{"compound": "gaseous AlC8H20N, the monomer of Al2(NEt2)2(tBu)2H2", "system": "from the crystal with space group P21/c, 2 formula units per primitive cell, hypothetical packing copied from the Ga analogue", "method": "rev-vdW-DF2", "dipole moment magnitude [D]": 1.05}
{"compound": "oxidation of the Ge–Si bond in the SiGe cluster model Ge(OH)3-SiH3 by HO2⁻ in water", "system": "extra explicit H2O: 3, etchant: 1 mol/L, reaction type: multistep oxidation", "method": "PBE0-D3(BJ)/SMD//B3LYP-D4", "remark": "this method missed its lab check", "Gibbs energy of the third intermediate relative to the separated reactants (with the bond broken and nothing in its place, 25 °C) [kJ/mol]": -23.1, "Gibbs free energy of TS4 (Si–O cleavage and H transfer) relative to the separated reactants at 25 °C [kJ mol⁻¹]": -20.1, "Gibbs energy of the fourth intermediate relative to the separated reactants (with the bond broken and nothing in its place, 25 °C) [kJ/mol]": -60.5, "Gibbs energy of the fifth transition state relative to the separated reactants (Ge-O forms, O-O breaks and 2 H transfers, 25 °C) [kJ/mol]": 8.2, "relative Gibbs energy of the post-reaction complex (25 °C, separated reactants as zero) [kJ mol⁻¹]": -432.4}